Simulation summary

| compound | space group | system | functional | remark | result |
|---|---|---|---|---|---|
| wurtzite zinc monoxide | - | P_O, net spin 0 μB at charge +1 and 1 μB at charge 0 | HSE06 | one charge is never the lowest (negative U); a lower electronic state was found; such values missed their lab check | lattice relaxation energy in charge state +1, starting from the relaxed structure of charge state 0 1.19 eV |
| wurtzite GaN | P63mc | F on N's site next to Mn on Ga's site, net spin 4 μB at charge +2 and 5 μB at charge +1 | HISS | such values missed their lab check | lattice relaxation energy in charge state +2, starting from the relaxed structure of charge state +1 0.74 eV; Huang–Rhys factor S for relaxation in charge state +2 from the geometry of charge state +1 15; energy of the effective phonon mode at charge +2, 1D configuration coordinate for the +2/+1 transition 45 meV; lattice relaxation energy in charge state +1, starting from the relaxed structure of charge state +2 0.88 eV; Huang–Rhys factor S for relaxation in charge state +1 from the geometry of charge state +2 18; energy of the effective phonon mode at charge +1, 1D configuration coordinate for the +2/+1 transition 46 meV |